DFT results

When BiMgF$_{6}$ (space group C2/m) is calculated with rev-vdW-DF2, the formation energy per atom is -2.6 eV atom⁻¹.

When K$_{2}$RbP (space group Pm$\bar{3}$m) is calculated with r2SCAN+SOC (remark: doubtful: it includes the strain energy of another functional's geometry), the formation energy per atom is -0.1 eV atom⁻¹.

When LaCa$_{2}$AsO$_{6}$ (space group P2$_{1}$/c) is calculated with DFT-PBEsol, the formation energy per atom is -2.6 eV atom⁻¹.

When Ta2C (P-3m1) is measured, the formation enthalpy is -47.2 kcal/mol (298 K). When Ta2C (space group Pnma) is calculated with DFT-r2SCAN, the formation energy per atom is -0.7 eV atom⁻¹.

We ran DFT-r2SCAN on MnCoB2 (space group Pmc21) (remark: doubtful: it includes the strain energy of another functional's geometry) and found that its formation energy per atom is -0.3 eV atom⁻¹.

We ran rev-vdW-DF2 on Pt$_{6}$PdNiGe$_{4}$ (space group Pm) (remark: doubtful: it includes the strain energy of another functional's geometry) and found that its formation energy per atom is -0.3 eV atom⁻¹.

When PtZrSe$_{2}$Te$_{2}$ (space group Cm) is calculated with mBEEF (remark: doubtful: it includes the strain energy of another functional's geometry), the formation energy per atom is -0.8 eV atom⁻¹.

When PtHf$_{3}$S$_{8}$ (space group P$\bar{3}$m1) is calculated with MACE-MPA-0 (machine-learned potential) (remark: doubtful: it includes the strain energy of another functional's geometry), the formation energy per atom is -1.3 eV atom⁻¹.

We ran PET-MAD-S 1.6 (machine-learned potential) on Nb$_{2}$TaN$_{3}$ (space group R32) and found that its formation energy per atom is -1.4 eV atom⁻¹.

We ran vdW-DF2 on Sn$_{2}$Nb (space group P6$_{4}$22) (remark: doubtful: it includes the strain energy of another functional's geometry) and found that its formation energy per atom is 0.4 eV atom⁻¹.

We ran DFT-PBEsol on Sn$_{5}$C (space group Fmmm) and found that its formation energy per atom is 0.7 eV atom⁻¹.

When MnNb$_{2}$ (space group P$\bar{3}$m1) is calculated with PET-OMat-S (machine-learned potential), the formation energy per atom is 0.0 eV atom⁻¹.